{"compound": "Mg₆Ta₂SiC", "space_group": "P3m1", "method": "r2SCAN", "net moment [μB/atom]": 0.00}
{"compound": "SrRh₂B₂", "space_group": "I4/mmm", "method": "r2SCAN", "net moment [μB/atom]": 0.00}
{"compound": "Li₃BiH", "space_group": "Immm", "method": "optB86b-vdW", "net moment [μB/atom]": 0.00}
{"compound": "ScNbO₂F₄", "space_group": "Amm2", "method": "r2SCAN+rVV10", "net moment [μB/atom]": 0.00}
{"compound": "WH", "space_group": "P6₃/mmc", "method": "r2SCAN", "net moment [μB/atom]": 0.00}
{"compound": "RaPdH₂", "space_group": "P3₁21", "method": "r2SCAN", "net moment [μB/atom]": 0.00}
{"compound": "Hf₂In₅", "space_group": "P4/mbm", "method": "r2SCAN+rVV10", "net moment [μB/atom]": 0.00}
{"compound": "BaC₄O₄", "space_group": "C2/m", "method": "r2SCAN", "net moment [μB/atom]": 0.00}